Relaxed structures from a DFT study of interstitial Cu at the Zn core of the 30° Shockley partial in ZnSe (F-43m)

They can include metastable forms and reference structures, such as a clean host or a free molecule. Learned potentials proposed many of the starting structures, and made any amorphous part.

The defect in the dipole's cell (CuSe288Zn288, charge +1), relaxed in r2SCAN:
577
Lattice="21.4935 -19.6491 0.9503 20.2659 19.6491 -1.1305 0 0 16.0278" pbc="T T T"
Se 11.018 9.356 -0.515
Zn 27.24 10.267 -0.522
Se 27.238 12.692 -0.484
Se 15.691 6.109 -0.377
Zn 24.955 6.982 -0.411
Se 17.99 9.383 -0.375
Se 24.939 9.418 -0.429
Zn 13.348 10.16 -0.434
Zn 20.306 10.209 -0.374
Se 13.364 12.644 -0.413
Se 20.315 12.662 -0.352
Zn 15.703 13.449 -0.359
Zn 22.636 13.501 -0.385
Zn 22.719 3.692 -0.267
Se 22.665 6.135 -0.349
Zn 18.003 6.922 -0.344
Se 22.666 15.947 -0.317
Zn 18.09 16.76 -0.265
Se 25.243 -0.421 -0.069
Zn 20.606 0.41 -0.084
Zn 27.476 0.481 -0.086
Zn 13.694 0.385 -0.032
Se 16.163 -3.692 0.147
Se 23.115 -3.683 0.094
Zn 18.446 -2.865 0.085
Zn 25.411 -2.874 0.123
Se 30.214 -3.625 0.218
Se 13.919 -6.966 0.33
Se 27.852 -6.957 0.253
Zn 11.545 -2.866 0.288
Zn 30.162 -6.182 0.375
Zn 9.292 -6.144 0.542
Se 9.272 -3.73 0.614
Zn 32.58 -2.873 0.63
Se 37.234 -3.73 0.673
Zn 4.727 -2.852 0.748
Se 39.69 -0.429 0.806
Se 4.805 -0.403 0.855
Se 32.773 -0.399 0.861
Zn 37.425 0.425 0.866
Zn 9.389 0.271 1.05
Zn 2.543 0.427 0.953
Se 37.582 2.868 1.059
Zn 5.123 3.668 1.194
Zn 33.083 3.805 1.204
Se 33.067 6.215 1.27
Zn 30.739 0.684 1.405
Se 9.817 2.756 1.368
Zn 7.516 6.879 1.403
Se 30.754 3.042 1.452
Se 12.169 6.034 1.543
Zn 28.411 7.04 1.459
Se 28.408 9.459 1.469
Zn 26.087 13.514 1.534
Zn 12.173 3.519 1.594
Se 26.132 6.165 1.589
Zn 14.483 6.871 1.616
Se 14.496 9.354 1.579
Se 21.467 9.396 1.627
Zn 16.819 10.175 1.626
Zn 23.774 10.233 1.582
Se 16.842 12.644 1.645
Se 23.774 12.672 1.609
Se 16.956 2.849 1.725
Se 23.898 2.86 1.745
Zn 19.248 3.669 1.746
Zn 26.155 3.735 1.663
Se 19.187 6.122 1.666
Zn 21.488 6.948 1.653
Zn 19.17 13.473 1.657
Se 19.213 15.931 1.728
Zn 21.545 16.777 1.701
Se 21.786 -0.419 1.935
Se 28.712 -0.41 1.932
Zn 17.145 0.398 1.916
Zn 24.057 0.42 1.918
Se 14.88 -0.428 1.973
Se 24.251 -16.767 2.107
Zn 19.646 -15.942 2.134
Se 19.628 -3.683 2.097
Se 26.635 -3.682 2.141
Zn 14.972 -2.87 2.138
Zn 21.921 -2.869 2.085
Se 19.702 -13.493 2.208
Se 26.659 -13.508 2.226
Zn 22.027 -12.674 2.191
Se 22.04 -10.216 2.212
Zn 17.415 -9.387 2.249
Zn 24.359 -9.415 2.231
Se 17.384 -6.947 2.229
Se 24.351 -6.948 2.193
Zn 26.663 -6.16 2.248
Zn 19.686 -6.131 2.181
Zn 28.932 -2.88 2.23
Zn 15.125 -12.636 2.292
Se 29.016 -10.271 2.322
Se 15.104 -10.208 2.328
Zn 12.749 -6.133 2.334
Se 12.704 -3.716 2.285
Zn 31.329 -9.465 2.418
Se 31.36 -6.965 2.365
Zn 10.46 -9.381 2.481
Se 10.446 -6.962 2.528
Zn 33.695 -6.188 2.532
Se 33.744 -3.705 2.601
Zn 8.135 -2.824 2.628
Se 5.828 -3.708 2.735
Zn 36.099 -2.893 2.68
Se 36.235 -0.432 2.847
Zn 40.863 0.42 2.821
Se 1.378 -0.414 2.947
Zn 6.015 0.365 2.865
Zn 34 0.478 2.894
Se 8.225 -0.465 2.981
Zn 36.481 3.725 3.076
Se 6.263 2.839 3.197
Se 34.152 2.897 3.186
Zn 31.911 7.034 3.291
Zn 8.664 3.491 3.385
Se 8.672 6.027 3.408
Se 29.591 6.241 3.448
Zn 29.551 3.838 3.473
Zn 10.987 6.859 3.52
Se 11.006 9.359 3.472
Zn 27.24 10.267 3.486
Se 27.238 12.691 3.523
Se 13.435 2.795 3.635
Se 15.689 6.102 3.628
Zn 24.954 6.983 3.596
Se 17.989 9.38 3.632
Se 24.939 9.418 3.578
Zn 13.329 10.166 3.572
Zn 20.304 10.208 3.633
Se 13.357 12.649 3.58
Zn 15.691 13.457 3.648
Zn 22.635 13.5 3.622
Se 27.336 2.891 3.668
Zn 15.726 3.633 3.703
Zn 22.72 3.691 3.74
Se 22.665 6.135 3.658
Zn 18 6.919 3.661
Se 20.316 12.661 3.656
Se 22.667 15.947 3.692
Zn 18.083 16.761 3.739
Se 20.439 2.855 3.763
Se 11.442 -0.51 3.856
Se 18.325 -0.418 3.937
Se 25.248 -0.425 3.935
Zn 20.601 0.409 3.922
Zn 27.486 0.471 3.914
Zn 13.651 0.319 3.98
Se 20.769 -16.777 4.128
Zn 23.108 -15.951 4.113
Se 23.119 -3.685 4.1
Zn 18.44 -2.865 4.09
Zn 25.419 -2.881 4.128
Se 23.171 -13.49 4.19
Zn 18.568 -12.662 4.22
Zn 25.505 -12.691 4.223
Se 18.568 -10.216 4.247
Se 25.526 -10.219 4.238
Zn 20.881 -9.401 4.216
Se 20.861 -6.948 4.187
Zn 16.21 -6.125 4.233
Zn 23.167 -6.143 4.19
Se 16.154 -3.686 4.15
Se 30.211 -3.632 4.23
Se 16.247 -13.488 4.283
Zn 13.943 -9.386 4.339
Zn 27.853 -9.435 4.308
Se 13.915 -6.959 4.332
Se 27.862 -6.948 4.258
Zn 30.178 -6.141 4.344
Zn 11.562 -2.844 4.326
Se 11.627 -10.197 4.467
Zn 9.288 -6.129 4.552
Se 9.272 -3.722 4.612
Zn 32.56 -2.903 4.594
Se 37.235 -3.725 4.67
Zn 4.728 -2.852 4.758
Se 39.689 -0.428 4.811
Se 4.804 -0.404 4.877
Se 32.766 -0.413 4.863
Zn 37.42 0.421 4.866
Zn 2.542 0.426 4.964
Se 37.583 2.865 5.066
Zn 5.112 3.674 5.186
Zn 33.082 3.807 5.211
Se 33.066 6.216 5.277
Zn 30.74 0.681 5.409
Se 9.898 2.764 5.44
Zn 7.511 6.898 5.376
Se 30.754 3.041 5.459
Se 12.186 6.084 5.543
Zn 28.411 7.039 5.465
Se 28.408 9.458 5.476
Zn 26.095 13.52 5.539
Zn 12.206 3.597 5.589
Se 26.132 6.163 5.594
Zn 14.501 6.895 5.619
Se 14.501 9.372 5.582
Se 21.469 9.398 5.634
Zn 16.822 10.184 5.631
Zn 23.776 10.237 5.588
Se 16.842 12.65 5.649
Se 23.78 12.677 5.616
Se 16.951 2.849 5.729
Zn 26.156 3.733 5.665
Se 19.186 6.122 5.672
Zn 21.488 6.949 5.66
Zn 19.168 13.476 5.663
Se 19.212 15.933 5.732
Zn 21.542 16.778 5.707
Zn 10.276 0.273 5.768
Se 23.899 2.859 5.75
Zn 19.245 3.669 5.751
Se 21.786 -0.419 5.939
Se 28.71 -0.406 5.94
Zn 17.146 0.4 5.928
Zn 24.057 0.419 5.918
Se 14.883 -0.432 5.989
Se 24.245 -16.767 6.114
Zn 19.646 -15.943 6.14
Se 19.626 -3.684 6.1
Zn 21.919 -2.869 6.086
Se 19.703 -13.493 6.215
Se 26.656 -13.503 6.226
Zn 22.028 -12.675 6.198
Se 22.041 -10.217 6.219
Zn 24.361 -9.415 6.237
Se 17.383 -6.947 6.233
Se 24.353 -6.948 6.2
Zn 26.666 -6.155 6.246
Zn 19.685 -6.132 6.186
Se 26.638 -3.678 6.151
Zn 14.981 -2.87 6.157
Zn 28.952 -2.89 6.179
Zn 15.124 -12.635 6.298
Se 29.017 -10.26 6.316
Se 15.103 -10.207 6.333
Zn 17.414 -9.387 6.255
Zn 12.752 -6.147 6.349
Se 12.715 -3.73 6.303
Zn 31.338 -9.461 6.408
Se 31.356 -6.962 6.357
Zn 10.46 -9.385 6.486
Se 10.446 -6.967 6.532
Zn 33.691 -6.186 6.525
Se 33.737 -3.702 6.591
Zn 8.166 -2.857 6.646
Se 5.844 -3.697 6.742
Zn 36.096 -2.901 6.674
Zn 40.858 0.421 6.825
Se 8.214 -0.437 6.905
Se 36.235 -0.435 6.852
Zn 5.983 0.44 6.873
Zn 33.998 0.472 6.884
Se 1.371 -0.413 6.954
Zn 36.48 3.724 7.08
Se 6.275 2.883 7.194
Se 34.151 2.893 7.19
Zn 31.91 7.035 7.298
Zn 8.673 3.612 7.37
Se 8.666 6.099 7.401
Zn 29.553 3.839 7.476
Se 29.591 6.241 7.455
Zn 11 6.872 7.53
Se 11.01 9.371 7.477
Zn 27.24 10.267 7.492
Se 27.238 12.692 7.53
Se 13.446 2.826 7.638
Se 15.692 6.11 7.636
Zn 24.955 6.982 7.601
Se 17.99 9.383 7.637
Se 24.939 9.417 7.584
Zn 13.333 10.173 7.577
Zn 20.305 10.209 7.639
Se 13.357 12.655 7.583
Zn 22.635 13.501 7.628
Se 27.333 2.899 7.675
Zn 15.747 3.645 7.716
Zn 22.72 3.691 7.744
Se 22.666 6.135 7.665
Zn 18.003 6.923 7.669
Se 20.316 12.662 7.661
Zn 15.693 13.458 7.652
Se 22.668 15.947 7.696
Zn 18.085 16.761 7.742
Se 20.439 2.855 7.768
Se 11.451 -0.465 7.937
Se 18.332 -0.419 7.944
Se 25.244 -0.422 7.942
Zn 20.606 0.409 7.928
Zn 27.477 0.482 7.905
Zn 13.694 0.385 7.981
Se 20.769 -16.776 8.136
Zn 23.109 -15.95 8.122
Se 23.109 -3.685 8.105
Zn 18.446 -2.865 8.097
Zn 25.404 -2.877 8.119
Se 23.174 -13.49 8.198
Zn 18.566 -12.662 8.226
Zn 25.51 -12.695 8.231
Se 25.528 -10.223 8.245
Zn 20.88 -9.401 8.222
Se 20.858 -6.948 8.193
Zn 16.214 -6.13 8.24
Zn 23.165 -6.144 8.192
Se 16.163 -3.692 8.16
Se 30.215 -3.634 8.224
Se 16.246 -13.488 8.289
Se 18.566 -10.216 8.253
Zn 13.944 -9.391 8.348
Zn 27.857 -9.446 8.309
Se 13.919 -6.966 8.343
Se 27.862 -6.955 8.261
Zn 30.177 -6.146 8.332
Zn 11.545 -2.865 8.302
Se 11.627 -10.195 8.475
Zn 9.292 -6.143 8.555
Se 9.272 -3.73 8.628
Zn 32.564 -2.9 8.583
Se 37.236 -3.723 8.671
Zn 4.728 -2.851 8.761
Se 39.69 -0.428 8.819
Se 4.805 -0.403 8.868
Se 32.77 -0.413 8.867
Zn 37.42 0.422 8.865
Zn 2.543 0.428 8.966
Zn 9.389 0.272 9.063
Se 37.582 2.866 9.07
Zn 5.123 3.669 9.207
Zn 33.083 3.807 9.212
Se 33.067 6.217 9.283
Zn 30.746 0.683 9.405
Se 9.818 2.757 9.38
Zn 7.517 6.879 9.413
Se 30.753 3.042 9.464
Se 12.17 6.034 9.544
Zn 28.411 7.041 9.472
Se 28.409 9.459 9.483
Zn 26.088 13.514 9.548
Zn 12.173 3.519 9.603
Se 26.132 6.165 9.602
Zn 14.483 6.872 9.626
Se 14.496 9.356 9.586
Se 21.468 9.396 9.64
Zn 16.819 10.176 9.637
Zn 23.775 10.232 9.595
Se 23.775 12.672 9.623
Se 16.956 2.849 9.739
Zn 26.155 3.736 9.674
Se 19.188 6.122 9.679
Zn 21.489 6.948 9.667
Se 16.841 12.644 9.654
Zn 19.169 13.473 9.669
Se 19.214 15.931 9.736
Zn 21.547 16.777 9.713
Se 23.898 2.861 9.758
Zn 19.249 3.668 9.759
Se 21.785 -0.419 9.948
Se 28.703 -0.382 9.945
Zn 17.146 0.398 9.93
Zn 24.055 0.421 9.925
Se 14.881 -0.428 9.986
Se 24.251 -16.767 10.12
Zn 19.644 -15.943 10.146
Se 19.627 -3.683 10.111
Zn 21.919 -2.868 10.096
Zn 28.873 -2.848 10.061
Se 19.701 -13.493 10.221
Se 26.659 -13.507 10.239
Zn 22.027 -12.675 10.203
Se 22.04 -10.217 10.225
Zn 24.359 -9.416 10.24
Se 17.384 -6.947 10.243
Se 24.349 -6.949 10.206
Zn 26.662 -6.166 10.24
Zn 19.685 -6.132 10.194
Se 26.609 -3.685 10.157
Zn 14.972 -2.87 10.152
Zn 15.125 -12.635 10.305
Se 29.016 -10.27 10.328
Se 15.104 -10.208 10.341
Zn 17.415 -9.387 10.262
Zn 12.749 -6.133 10.348
Se 12.704 -3.716 10.299
Zn 31.329 -9.462 10.405
Se 31.358 -6.96 10.357
Zn 10.46 -9.38 10.495
Se 10.446 -6.962 10.543
Zn 33.695 -6.186 10.526
Se 33.745 -3.699 10.586
Zn 8.135 -2.824 10.642
Se 5.829 -3.708 10.749
Zn 36.103 -2.89 10.668
Zn 40.863 0.42 10.83
Se 36.237 -0.43 10.858
Zn 6.015 0.363 10.878
Zn 34.004 0.483 10.879
Se 8.225 -0.464 10.994
Se 1.378 -0.414 10.96
Zn 36.482 3.726 11.085
Se 6.262 2.838 11.211
Se 34.152 2.898 11.195
Zn 31.912 7.035 11.305
Zn 8.664 3.487 11.398
Se 8.671 6.025 11.421
Zn 29.553 3.839 11.484
Se 29.591 6.241 11.462
Zn 10.993 6.84 11.524
Se 11.017 9.348 11.462
Zn 27.24 10.267 11.5
Se 27.238 12.691 11.537
Se 13.434 2.796 11.647
Se 15.689 6.101 11.64
Zn 24.955 6.982 11.61
Se 17.99 9.38 11.643
Se 24.939 9.417 11.592
Zn 13.344 10.159 11.583
Zn 20.305 10.207 11.646
Se 13.358 12.646 11.582
Zn 22.635 13.5 11.635
Se 27.334 2.9 11.684
Zn 15.727 3.632 11.716
Se 22.665 6.135 11.673
Zn 18 6.918 11.674
Se 20.315 12.661 11.668
Zn 15.7 13.446 11.659
Se 22.666 15.947 11.706
Zn 18.094 16.761 11.746
Se 20.439 2.855 11.777
Zn 22.72 3.691 11.753
Se 11.442 -0.511 11.87
Zn 20.602 0.409 11.936
Zn 27.472 0.483 11.929
Se 18.326 -0.417 11.951
Se 25.242 -0.42 11.95
Zn 13.651 0.319 11.993
Se 20.769 -16.777 12.141
Zn 23.108 -15.951 12.126
Se 23.113 -3.685 12.115
Zn 18.44 -2.864 12.104
Zn 25.406 -2.871 12.145
Se 23.17 -13.491 12.203
Zn 18.568 -12.662 12.233
Zn 25.504 -12.694 12.234
Zn 20.881 -9.401 12.229
Se 20.86 -6.948 12.201
Zn 16.21 -6.124 12.247
Zn 23.167 -6.143 12.202
Se 16.155 -3.686 12.165
Se 30.194 -3.598 12.228
Se 16.247 -13.487 12.296
Se 18.568 -10.216 12.261
Se 25.525 -10.221 12.251
Zn 27.85 -9.442 12.305
Se 13.915 -6.959 12.346
Se 27.847 -6.95 12.272
Zn 30.151 -6.174 12.302
Zn 11.563 -2.844 12.34
Zn 13.943 -9.385 12.353
Se 11.627 -10.196 12.481
Zn 32.602 -2.84 12.547
Zn 9.288 -6.129 12.566
Se 9.272 -3.722 12.626
Se 37.238 -3.731 12.665
Zn 4.727 -2.853 12.772
Se 39.69 -0.428 12.824
Se 4.804 -0.404 12.891
Se 32.775 -0.392 12.873
Zn 37.424 0.428 12.868
Zn 2.542 0.424 12.977
Se 37.583 2.869 13.078
Zn 5.109 3.668 13.2
Zn 33.085 3.807 13.221
Se 33.067 6.216 13.291
Zn 30.739 0.686 13.422
Zn 7.503 6.877 13.391
Se 9.898 2.763 13.453
Se 30.755 3.044 13.472
Zn 28.411 7.039 13.479
Se 28.408 9.458 13.49
Zn 12.206 3.592 13.603
Se 12.185 6.081 13.556
Se 26.132 6.165 13.609
Zn 14.503 6.887 13.632
Se 14.505 9.367 13.595
Se 21.468 9.398 13.648
Zn 16.828 10.18 13.645
Zn 23.776 10.236 13.602
Se 23.779 12.677 13.63
Zn 26.094 13.519 13.553
Se 16.951 2.849 13.742
Zn 26.155 3.735 13.684
Se 19.185 6.122 13.686
Zn 21.487 6.949 13.674
Se 16.844 12.647 13.663
Zn 19.173 13.476 13.676
Se 19.209 15.933 13.746
Zn 21.542 16.778 13.721
Zn 10.276 0.271 13.782
Se 23.899 2.861 13.766
Zn 19.245 3.668 13.765
Zn 17.146 0.4 13.942
Zn 24.054 0.422 13.937
Se 14.883 -0.431 14.004
Se 21.784 -0.419 13.954
Se 28.703 -0.385 13.958
Se 24.243 -16.769 14.128
Cu 31.441 -4.602 14.127
Se 19.626 -3.683 14.116
Zn 21.918 -2.869 14.105
Zn 19.648 -15.941 14.153
Se 19.703 -13.492 14.229
Se 26.649 -13.509 14.241
Zn 22.028 -12.675 14.212
Se 22.042 -10.216 14.233
Se 17.383 -6.947 14.247
Se 24.35 -6.948 14.216
Zn 19.685 -6.131 14.2
Se 26.625 -3.679 14.167
Zn 14.981 -2.87 14.171
Zn 28.908 -2.849 14.188
Zn 15.125 -12.634 14.311
Se 28.995 -10.271 14.332
Se 15.103 -10.207 14.347
Zn 17.414 -9.387 14.268
Zn 24.36 -9.416 14.251
Zn 26.659 -6.156 14.266
Se 12.715 -3.73 14.317
Zn 31.341 -9.657 14.423
Se 31.348 -7.017 14.387
Zn 12.752 -6.147 14.363
Zn 10.46 -9.385 14.501
Se 10.446 -6.967 14.546
Zn 33.74 -6.24 14.549
Se 33.739 -3.699 14.624
Zn 8.165 -2.857 14.66
Zn 36.209 -2.868 14.681
Se 5.843 -3.698 14.756
Zn 40.858 0.422 14.84
Se 8.214 -0.438 14.919
Se 36.239 -0.422 14.866
Zn 5.982 0.438 14.887
Zn 33.999 0.477 14.908
Se 1.37 -0.414 14.968
Zn 36.482 3.725 15.094
Se 6.274 2.881 15.208
Se 34.152 2.895 15.204
Zn 31.911 7.034 15.313
Zn 8.672 3.608 15.385
Se 8.665 6.095 15.417
Zn 29.552 3.839 15.494
Se 29.591 6.241 15.47
Zn 11.004 6.85 15.555
Se 13.445 2.826 15.653
Se 27.334 2.898 15.693
Zn 15.747 3.643 15.73
Se 20.438 2.856 15.782
Se 11.451 -0.465 15.951
Se 18.331 -0.419 15.958
Zn 23.108 -15.95 16.137
Se 20.768 -16.776 16.15
Se 23.172 -13.491 16.212
Zn 18.567 -12.661 16.24
Zn 25.508 -12.697 16.248
Zn 20.88 -9.401 16.237
Se 20.859 -6.947 16.208
Zn 23.165 -6.142 16.211
Se 16.246 -13.487 16.303
Se 18.567 -10.216 16.267
Se 25.526 -10.224 16.26
Zn 27.853 -9.451 16.343
Zn 16.214 -6.13 16.254
Zn 13.944 -9.391 16.362
Se 11.627 -10.197 16.489
